Crystal; Case; Theory; Remark; Result
amorphous Al2O3 (7.2 OH/nm²); etch step HCl(g) → Cl (held as an anion, near the surface but with no covalent bond to it) + H (on 1 OH), with the surface's O-H formed, and O-H parted (HCl splitting its H-Cl bond, starting over Al and O), in-plane supercell area: 1.11 nm2; RPBE//r2SCAN+rVV10; "not checked against measurements; one patch of a glass that a learned potential made; the surface is metastable, as it has a lower form"; "adsorption energy before reaction (negative if bound) -0.09 eV; ΔE from the separated reactants to the product -0.51 eV"
otherwise H-terminated 4H-SiC(11-20); "reaction N2(g) → N2* (addition to dangling bonds; one N atom bonds to each site) at two top atoms that face each other across a trough (bare Si and bare C), 1.07 nm² simulation cell"; RPBE//r2SCAN+rVV10; "not checked against measurements; one of the step's bonds has already formed"; adsorption energy before reaction (negative if bound) 0.05 eV
OH-terminated α-quartz SiO2(0001) (geminal silanols, 9.7 OH/nm²); "etch step (*O)SiF3 + SF4(g) → *OSF3 + SiF4(g) (SF4 breaking the last Si-O back bond; once the site has reacted with 1 HF), lateral cell size: 1.44 nm²"; r2SCAN+rVV10; not checked against measurements; "reactant adsorption energy (negative if bound) -0.36 eV; net energy change from isolated reactants to isolated products 0.48 eV; overall reaction energy at the best site identified (reactants and products both separated) -0.13 eV; ΔE (separated reactants → adsorbed products) 0.29 eV"
OH-terminated anatase TiO2(001) with 4.7 terminal OH groups per nm²; reaction O-H* + SiH2Cl2 → O-SiH2Cl* + HCl (first ligand exchange), 1.28 nm² simulation cell; r2SCAN+rVV10; "not checked against measurements; a more strongly bound state lies off this path"; adsorption energy before reaction (negative if bound) -0.44 eV
silicon (100) surface in the 2×1 reconstruction with one hydrogen atom at each end of every dimer; etch step (*Si)2(*SiH)Si• + NF3(g) → (*Si)2(*SiH)SiF + NF2(g) (the dangling bond taking F from NF3), lateral cell size: 1.18 nm²; r2SCAN+rVV10; not checked against measurements; "reactant adsorption energy (negative if bound) -0.17 eV; net energy change from isolated reactants to isolated products -3.25 eV; ΔE (separated reactants → adsorbed products) -3.43 eV; energy required to desorb the volatile reaction product 0.18 eV"
hydroxylated bixbyite Y2O3(111) with 3.1 bridging OH/nm²; reaction O-H* + InMe3 → O-InMe2* + CH4 (first ligand exchange), 1.94 nm² simulation cell; rev-vdW-DF2//r2SCAN+rVV10; not checked against measurements; "adsorption energy before reaction (negative if bound) -1.57 eV; E(separated products) − E(separated reactants) -1.49 eV; ΔE_rxn from the separated reactants to the adsorbed products, prior to desorption -1.66 eV; E_des (product) 0.17 eV"
m-HfO2(-111) surface with mixed hydroxylation, 2.3 bridging and 2.3 terminal OH per nm²; reaction O-H* + ZrCl4 → O-ZrCl3* + HCl (first ligand exchange), 1.31 nm² simulation cell; r2SCAN+rVV10; "not checked against measurements; other bonds change too"; adsorption energy before reaction (negative if bound) -3.03 eV
β-Si3N4(0001) functionalized with 6.0 NH2 and 6.0 NH per square nanometer; reaction N-H* + Al2Me6 → N-Al2Me5* + CH4 (first ligand exchange), computational cell spanning 1.50 nm^2; r2SCAN+rVV10; "not checked against measurements; a bond of the adsorbed molecule has already changed"; reactant adsorption energy (negative if bound) -1.12 eV
clean InAs(110) surface; "reaction PH2C(CH3)3(g) → PHC(CH3)3* + H* (dissociative adsorption; PHC(CH3)3 goes to the In atom and H to the As atom) at two bonded surface atoms (bare In and bare As), 1.57 nm² simulation cell"; RPBE//r2SCAN+rVV10; not checked against measurements; "adsorption energy before reaction (negative if bound) -0.19 eV; ΔE_rxn from the separated reactants to the product 0.30 eV"
clean TiO2-terminated (001) surface of tetragonal SrTiO3; etch step ClF3(g) → Cl (on 2 O) + 3 F (each on 1 Ti) (ClF3 breaking its Cl-F bond), in-plane supercell area: 1.21 nm2; HSE06-D3(BJ)//r2SCAN+rVV10; not checked against measurements; "adsorption energy before reaction (negative if bound) -2.09 eV; ΔE from the separated reactants to the product -5.69 eV"
H-terminated InN(0001)-(2×2) with N adatoms; "reaction GeH4(g) + H* → GeH3* + H2(g) (exchange with a surface group; the molecule's H atom bonds to the surface group's H atom, and the rest of the molecule stays on the surface) at a surface N adatom, 1.30 nm² simulation cell"; r2SCAN+rVV10; not checked against measurements; "adsorption energy before reaction (negative if bound) -0.34 eV; E(separated products) − E(separated reactants) 0.02 eV; ΔE_rxn from the separated reactants to the adsorbed products, prior to desorption -0.07 eV; E_des (product) 0.09 eV"
Si0.5Ge0.5(100) surface with OH on the Si atom and H on the Ge atom of every dimer, on alternating sides of the dimer row; etch step (*Ge)2(*GeH)Si(OH) + H2O(g) → (*Ge)2Si(OH)2 + *GeH2 (H2O breaking the Si-Ge dimer bond), site: Si, initial bonds: O 1.66 Å, Ge 2.39 Å, Ge 2.39 Å, Ge 2.46 Å, bond broken: 2.46 Å, cell area: 1.22 nm²; HSE06-D3(BJ)//r2SCAN+rVV10 with a ωB97M-V cluster correction; "not checked against measurements; one random arrangement of the alloy"; "reactant adsorption energy (negative if bound) -0.54 eV; reaction energy ΔEr (product relative to isolated reactants) -1.00 eV"
ScF3(100) slab at its fivefold-coordinated site; ligand transfer F* + SOCl2 → Cl* + SOFCl, which hands Cl to a top Sc atom (originally bonded to 5 F), in-plane supercell area: 1.62 nm2; ωB97M-V//r2SCAN+rVV10; not checked against measurements; "adsorption energy before reaction (negative if bound) -1.31 eV; energy of reaction between the separated reactants and the separated products -0.17 eV; ΔE_rxn (separated reactants → adsorbed products, before desorption) -0.87 eV; reaction energy of the product desorption step 0.69 eV"
hexagonal La2O3, clean (0001) surface; etch step CHF3(g) → CHF2 (on 1 La and 1 O) + F (on 3 La), with the surface's La-O formed (CHF3 breaking its C-F bond), lateral cell size: 1.20 nm²; rev-vdW-DF2//r2SCAN+rVV10; not checked against measurements; "reactant adsorption energy (negative if bound) -0.30 eV; reaction energy ΔEr (product relative to isolated reactants) -1.79 eV"
H-covered AlN(000-1); reaction GaCl(g) + H* → GaHCl* (insertion in a surface bond) at a surface N atom, H on three top atoms in four, 1.00 nm² cell; r2SCAN+rVV10; not checked against measurements; "reactant adsorption energy (negative if bound) -1.49 eV; ΔE_rxn (separated reactants → product) -0.99 eV"
clean GaAs(110) surface; "reaction In(CH3)3(g) → In(CH3)2* + CH3* (dissociative adsorption; In(CH3)2 goes to the As atom and CH3 to the Ga atom) at two bonded surface atoms (bare Ga and bare As), 1.35 nm² simulation cell"; ωB97M-V//r2SCAN+rVV10; not checked against measurements; "adsorption energy before reaction (negative if bound) -1.11 eV; ΔE_rxn from the separated reactants to the product -1.85 eV"